Calculated properties

Formula & Symmetry & Theory & Longest distance from Al to its first shell of neighbours [Å] \\
\hline
Ti$_{3}$MoAl$_{8}$ & Imm2 & PBEsol & 2.884 \\